1. trigonal RuAg3Co2 (No. 156): DFT (LDA) total magnetic moment per atom 0.56 μB per atom
2. Ag4Cd5Al (P4/mmm): MACE-MPA-0 (machine-learned potential) lowest optical-branch frequency at the BZ center (negative for an imaginary mode) 19.59 cm^-1
3. trigonal Hf4NbS8Te2 (No. 156), -1% uniaxial strain along [11-20]: DFT-HSE06 calculated Eg 0.00 eV
4. monoclinic SnGeSe2 (No. 6): r2SCAN+rVV10 shortest bond length from Se to its first coordination sphere 2.542 Å, maximum first-shell Se–neighbour separation r_max 2.786 Å
5. monoclinic La4SnSbTe2 (No. 10): DFT-PBEsol (remark: without LO-TO splitting) ω_max(Γ) 145 cm^-1
6. perovskite-type Mn4C: DFT-PBEsol (remark: doubtful) bulk modulus 227 GPa
7. tetragonal Ba3Ga2O6 (No. 139), at 5 GPa: DFT-PBEsol calculated lowest direct bandgap 1.667 eV
8. cubic Ag3VTe4 (No. 215): PET-OMAD-S (machine-learned potential) formation enthalpy -0.08 eV/atom
9. W2VSe4Te2 (P3m1): DFT (LDA) total magnetic moment per atom 0.09 μB per atom
10. monoclinic Sr2VO3 (No. 12): DFT (LDA) total magnetic moment per atom 0.00 μB per atom
11. W3Mo5 (Imm2): DFT-PBEsol lowest optical-branch frequency at the BZ center (negative for an imaginary mode) 101.3 cm^-1
12. trigonal NiRuF6 (No. 149): LDA+U N(E) within ~0.2 eV of EF 0.872 states/eV per atom, spin polarization P close to the Fermi level -100 %, largest local spin magnetic moment μ_spin 1.833 μB